TiGeO$_4$ [Cm, #8], neutral O-site vacancy (site 5 of 8), 36 atoms/cell by GGA-PBEsol -> calculated largest energy gap near the Fermi level 1.548 eV, calculated HOMO-LUMO energy gap ΔE$_{HL}$ 1.548 eV